crystal; space group; functional; energy of mixing from SrSb3 and SrAs3 in the C2/m structure [meV/atom]
monoclinic SrSbAs2; C2/m; vdW-DF2; 5.383